crystal, functional, result
R-3m NiBr2(0001) on P42/mnm SnO2(100), r²SCAN+rVV10, work of separation 0.260 J/m²; shortest distance across 3.21 Å; interface dipole -0.290 eV
"Fm-3m Pt(111) on P63/mmc Os(0001), fit 2", r²SCAN+rVV10, work of separation 4.85 J/m²; shortest distance across 2.57 Å; contact potential 0.421 eV
RbErO2(10-11) grown on GaAs(110), r²SCAN+rVV10, work of separation 0.821 J/m²; shortest distance across 1.87 Å; interface dipole -3.20 eV
GdAlO3(100) grown on Cu2GeS3(010), r²SCAN+rVV10, work of separation 1.33 J/m²; shortest distance across 1.86 Å; interface dipole -1.50 eV